{"compound": "copper mercury gallium sulfide (CuHg2GaS4)", "space_group": "I-4, #82", "method": "r²SCAN", "formation energy [eV/atom]": -0.46}
{"compound": "SrLaNiRuO6", "space_group": "Pc", "system": "(011) surface", "method": "r²SCAN", "remark": "may be polar", "surface energy [J/m2]": 1.29}
{"compound": "scandium gallium oxide (ScGaO3)", "space_group": "P63cm, #185", "method": "Boltzmann equation in r2SCAN", "share of the lattice thermal conductivity that is tunnelling between modes in r2SCAN at 300 K [%]": 6.24, "ratio of the best direction's lattice thermal conductivity to the worst's at 300 K by the Boltzmann equation in r2SCAN": 1.04, "lattice thermal conductivity in its worst direction at 300 K by the Boltzmann equation in r2SCAN [W/(m K)]": 12.85, "mean width of the phonons, as a share of their frequency, in r2SCAN at 300 K [%]": 1.7, "mean lattice thermal conductivity at 300 K by the Boltzmann equation in r2SCAN [W/(m K)]": 13.03}
{"compound": "Mg6SiO8", "space_group": "Fm-3m", "method": "r2SCANh", "calculated least direct gap [eV]": 6.84, "density [g/cm³]": 3.53, "energy above competing phases [meV/atom]": 44}